DFT results

crystal & system & method & remark & result \\
\hline
Ga$_{2}$O$_{3}$ with an amorphous structure & O atom (bonded to 3 Ga; 2.88 Å from the defect) (the higher in coupling of 2 such) at an O vacancy holding one H (charge -1; as H on metal; the missing O was bonded to 3 Ga; nearest metals Ga at 1.6 Å, Ga at 1.9 Å, Ga at 2.1 Å, Ga at 3.2 Å and Ga at 3.4 Å) & DFT (r2SCAN) & such values missed their lab check; a learned potential made the glass; metals trap two of the electrons & NQCC C_Q for ¹⁷O 5.70 MHz; quadrupolar asymmetry 0.32 \\
amorphous In-Ga-Zn-O (In:Ga:Zn = 1:1:4) & O atom (bonded to 1 In and 2 Zn; 3.25 Å from the defect) at an O vacancy holding one H (charge +1; as H on metal; the missing O was bonded to 1 In and 2 Zn; nearest metals Zn at 1.7 Å, Zn at 1.7 Å, Zn at 2.8 Å, In at 3.0 Å and In at 3.3 Å) & DFT (r2SCAN) & such values missed their lab check; a learned potential made the glass; includes a lasting rearrangement of the glass & NQCC C_Q for ¹⁷O 4.83 MHz; quadrupolar asymmetry 0.84 \\
amorphous In-Zn oxide (In:Zn = 2:1) & O atom (bonded to 4 In; 2.94 Å from the defect) at an O vacancy holding two H (charge 0; as two H on metals; the missing O was bonded to 1 In and 2 Zn; nearest metals Zn at 2.0 Å, In at 2.1 Å, Zn at 2.3 Å, In at 3.4 Å and In at 3.4 Å) & DFT (r2SCAN) & such values missed their lab check; a learned potential made the glass & NQCC C_Q for ¹⁷O 2.19 MHz; quadrupolar asymmetry 0.18 \\
amorphous Ga-Zn oxide (Ga:Zn = 1:2) & O atom (bonded to 1 Ga and 3 Zn; 3.39 Å from the defect) at an O vacancy with one H 2.8 Å away (charge -1; as H on metal; the missing O was bonded to 3 Ga; the metals nearest to the vacant site are Ga at 1.5 Å, Ga at 1.6 Å, Ga at 2.5 Å, Zn at 3.3 Å and Zn at 3.7 Å) & HSE06 on r²SCAN geometries & such values missed their lab check; a learned potential made the glass; metals trap two of the electrons, and in HSE06 such forms are almost never as stable as charge +1 & NQCC C_Q for ¹⁷O 3.56 MHz \\
amorphous InGaO_x (In/Ga = 1/5) & O atom (bonded to 4 Ga; 2.24 Å from the defect) at an O vacancy (charge +2; the missing O was bonded to 3 Ga; nearest metals Ga at 1.6 Å, Ga at 2.0 Å, Ga at 2.1 Å, In at 2.9 Å and Ga at 3.6 Å) & DFT (r2SCAN) & such values missed their lab check; a learned potential made the glass & NQCC C_Q for ¹⁷O 3.92 MHz; quadrupolar asymmetry 0.67 \\
amorphous InGaO_x (In/Ga = 1/2) & O atom (bonded to 1 In and 2 Ga at 1.87 to 2.18 Å), quenched structure 5, no defects & r²SCAN with semicore states & such values missed their lab check; a learned potential made the glass & NQCC C_Q for ¹⁷O 4.91 MHz \\
amorphous In-Ga-Zn-O (In:Ga:Zn = 4:1:1) & O atom (bonded to 2 In and 1 Ga; 2.33 Å from the defect) at interstitial H (charge +1; as a hydroxyl; nearest metals Ga at 2.3 Å, Ga at 2.6 Å, In at 2.7 Å, Zn at 3.2 Å and In at 3.2 Å) & LAK on r²SCAN geometries & such values missed their lab check; a learned potential made the glass & NQCC C_Q for ¹⁷O 3.65 MHz \\
amorphous GaZnO_x (Ga/Zn = 2/1) & O atom (bonded to 2 Ga and 2 Zn; 2.74 Å from the defect) at an O vacancy holding one H (charge -1; as H on metal; the missing O was bonded to 3 Ga; nearest metals Ga at 1.5 Å, Ga at 1.7 Å, Ga at 2.1 Å, Zn at 3.6 Å and Ga at 3.6 Å) & HSE06 on r²SCAN geometries & such values missed their lab check; a learned potential made the glass; metals trap two of the electrons & NQCC C_Q for ¹⁷O 3.10 MHz \\
In$_{2}$O$_{3}$ with an amorphous structure & O atom (bonded to 4 In; to 3 In without the defect; 2.48 Å from the defect) at interstitial H (charge -1; as H on metal; nearest metals In at 1.8 Å, In at 2.0 Å, In at 2.9 Å, In at 3.1 Å and In at 3.1 Å) & LAK on r²SCAN geometries & such values missed their lab check; a learned potential made the glass; usually not the lowest form at this charge; includes a lasting rearrangement of the glass & NQCC C_Q for ¹⁷O -1.82 MHz \\
amorphous Ga-Zn oxide (Ga:Zn = 5:1) & O atom (bonded to 2 Ga and 1 Zn; 2.76 Å from the defect) at an O vacancy holding two H (charge 0; as two H on metals; the missing O was bonded to 3 Ga; nearest metals Ga at 1.7 Å, Ga at 1.9 Å, Ga at 2.0 Å, Ga at 3.2 Å and Zn at 3.2 Å) & LAK on r²SCAN geometries & such values missed their lab check; a learned potential made the glass; includes a lasting rearrangement of the glass & NQCC C_Q for ¹⁷O 5.11 MHz \\
amorphous InZnO_x (In/Zn = 5/1) & O atom (bonded to 4 In; 3.64 Å from the defect) at interstitial H (charge -1; as a hydroxyl; nearest metals In at 2.6 Å, In at 3.0 Å, In at 3.0 Å, In at 3.3 Å and In at 3.3 Å) & HSE06 on r²SCAN geometries & such values missed their lab check; a learned potential made the glass; the structure isn't a minimum in HSE06; it may ionize in a larger cell; metals trap two of the electrons, and in HSE06 such forms are almost never as stable as charge +1; includes a lasting rearrangement of the glass & NQCC C_Q for ¹⁷O 1.30 MHz \\
amorphous In-Ga-Zn-O (In:Ga:Zn = 4:2:3) & O atom (bonded to 1 In, 1 Ga and 2 Zn; 3.04 Å from the defect) at an O vacancy with one H 2.8 Å away (charge -1; as H on metal; the missing O was bonded to 3 In; the metals nearest to the vacant site are In at 1.9 Å, In at 2.0 Å, In at 2.5 Å, In at 3.1 Å and In at 3.2 Å) & LAK on r²SCAN geometries & such values missed their lab check; a learned potential made the glass; metals trap two of the electrons, and in HSE06 such forms are almost never as stable as charge +1 & NQCC C_Q for ¹⁷O -2.61 MHz \\